transition-state theory on PBEsol run on Fe/Zr(0001) (single adatom) (remark: the same calculation in r2SCAN+rVV10 missed its lab check on barriers; the adatom is metastable, as it's lower once it enters or rearranges the surface; functionals disagree on its spin) finished: surface-diffusion hop rate per path, lowest-barrier direction, 25 °C = 130000 s⁻¹, surface-diffusion hop rate per path, lowest-barrier direction, 100 °C = 4.1e+06 s⁻¹, surface-diffusion hop rate per path, lowest-barrier direction, 250 °C = 2e+08 s⁻¹, surface-diffusion hop rate per path, lowest-barrier direction, 400 °C = 1.8e+09 s⁻¹
transition-state theory on r2SCAN+rVV10 run on single Al_ad on TiN(111) + 1 ML F (adlayer at the next N lattice positions) (remark: this method missed its lab check on barriers; the adatom is metastable, as it's lower once it enters or rearranges the surface; an idealized termination; only a scale, as the barrier is under 3 kT) finished: surface-diffusion hop rate per path, lowest-barrier direction, 100 °C = 1.8e+11 s⁻¹, surface-diffusion hop rate per path, lowest-barrier direction, 250 °C = 4.1e+11 s⁻¹, surface-diffusion hop rate per path, lowest-barrier direction, 400 °C = 6.5e+11 s⁻¹